Simulation summary

- B₂S₂Te (I4₁md, No. 109): DFT-PBE (remark: doubtful) orientationally averaged effective hole mass (harmonic average) 0.864 mₑ
- MgCdS₂ (R3m, No. 160): DFT-PBE orientationally averaged effective hole mass (harmonic average) 0.473 mₑ
- wurtzite carborundum: DFT-PBE orientationally averaged effective hole mass (harmonic average) 0.723 mₑ [observed: SiC (α, hexagonal, P63mc): hole mass 1 m_e]
- YGaInN3 (P3m1): DFT-PBEsol (remark: doubtful) orientationally averaged effective hole mass (harmonic average) 0.665 mₑ
- TiZr₂O₆ (Immm, No. 71): revPBE (remark: doubtful) orientationally averaged effective hole mass (harmonic average) 0.674 mₑ
- K3Li3PAs (R3m): DFT-PBEsol (remark: doubtful) orientationally averaged effective hole mass (harmonic average) 1.777 mₑ
- GaAl₅As₆ (Pmm2, No. 25): rSCAN orientationally averaged effective hole mass (harmonic average) 0.241 mₑ
- scandium oxysulphide (P6₃/mmc, No. 194): rSCAN orientationally averaged effective hole mass (harmonic average) 0.899 mₑ
- aluminium trichloride (C2/m, No. 12), -1.2% equibiaxial strain in (001): PBE+D3 orientationally averaged effective hole mass (harmonic average) 1.561 mₑ, strain energy 2.079 meV per atom, mean in-plane stress σ_∥ (positive = tensile) -1.256 GPa
- KScZr₂O₆ (Amm2, No. 38): DFT-PBE orientationally averaged effective hole mass (harmonic average) 1.865 mₑ
- Ge2SSe (P21/m), +4.5% shear strain between [100] and [010]: DFT (LDA) orientationally averaged effective hole mass (harmonic average) 0.436 mₑ, strain energy 6.923 meV per atom, shearing stress (τ) 2.410 GPa
- ZrSiN₂O (Cc, No. 9): DFT-PBEsol (remark: doubtful) orientationally averaged effective hole mass (harmonic average) 1.907 mₑ
- matlockite-type bismuth(III) oxybromide, +2.4% equibiaxial strain in (001): PBE+D3(BJ) orientationally averaged effective hole mass (harmonic average) 1.298 mₑ, strain energy 9.416 meV per atom, mean in-plane stress σ_∥ (positive = tensile) 2.955 GPa
- SiGe2N4 (P21/m): DFT-PBEsol orientationally averaged effective hole mass (harmonic average) 1.317 mₑ
- SnGeSe2, sheet: DFT (LDA) orientationally averaged effective hole mass (harmonic average) 0.178 mₑ
- Y2HfSiO7 (Cm), +1% uniaxial strain along [001], other dimensions held: DFT-PBE (remark: doubtful) orientationally averaged effective hole mass (harmonic average) 1.681 mₑ
- titanium(IV) oxide-II, +3% biaxial strain parallel to (010), zero out-of-plane strain: DFT-PBE orientationally averaged effective hole mass (harmonic average) 1.571 mₑ, strain energy 26.77 meV per atom, mean in-plane stress σ_∥ (positive = tensile) 13.36 GPa [observed: unstrained TiO2 (anatase, I41/amd): hole mass 0.8 m_e (298 K)]
- SnZnO₂ (P4mm, No. 99): mBJ (remark: doubtful) orientationally averaged effective hole mass (harmonic average) 1.017 mₑ
- WMo₃S₃Te₅ (Pm, No. 6), +0.8% equibiaxial strain in (001): DFT-r2SCAN orientationally averaged effective hole mass (harmonic average) 1.500 mₑ
- rhombohedral perovskite rubidium germanium triiodide: DFT (LDA) orientationally averaged effective hole mass (harmonic average) 0.068 mₑ, G_VRH 8.89 GPa, Hill-averaged Young's modulus 22.77 GPa, second-order elastic constant C11 36.83 GPa, second-order elastic constant C12 12.22 GPa, second-order elastic constant C13 12.02 GPa
- W₂MoS₃Se₃, 2D sheet, strained +1% along both in-plane axes: GLLB-SC (remark: doubtful) orientationally averaged effective hole mass (harmonic average) 0.462 mₑ
- CuGaTi₂O₆ (R3, No. 146), [11̄00] axis strained by +1.6%, remaining dimensions unchanged: DFT-PBE (remark: doubtful) orientationally averaged effective hole mass (harmonic average) 4.667 mₑ
- CsInNb2O7 (P4/mmm): DFT-r2SCAN (remark: doubtful) orientationally averaged effective hole mass (harmonic average) 2.432 mₑ
- WMoTe₄ (P6̄m2, No. 187), +4.5% biaxial strain parallel to (0001), zero out-of-plane strain: WC orientationally averaged effective hole mass (harmonic average) 1.063 mₑ